DFT results

Task: estimate the transition-state theory on r²SCAN+rVV10 (no better than guessing on published processes) result for the initial uptake of tetrakis(tert-butoxo)hafnium after the inhibitor acetylacetone (enol) (100 Pa; a full layer wherever it stays) on bare Cu(111) vs. a-HfO2 (6.7 OH/nm²) (precursor pressure at the surface 10 Pa) (remark: this method missed its lab check on sticking probabilities; first steps on ideal surfaces, not a film's selectivity; one patch of a glass that a learned potential made; the limits are for a further step that takes 1 s or no time; this approach missed its lab check on selectivity; uptake on Cu(111) may be too high; uptake on HfO2 may be too low).
Answer: lower limit of log10 r_uptake(Cu(111)) − log10 r_uptake(HfO2) at 150 °C 25.3, lower limit of log10 r_uptake(Cu(111)) − log10 r_uptake(HfO2) at 250 °C 21.0, lower limit of log10 r_uptake(Cu(111)) − log10 r_uptake(HfO2) at 350 °C 18.1, upper limit of the log10 uptake-rate ratio Cu(111)/HfO2 at 150 °C 33.2, upper limit of the log10 uptake-rate ratio Cu(111)/HfO2 at 250 °C 27.4 and upper limit of the log10 uptake-rate ratio Cu(111)/HfO2 at 350 °C 23.4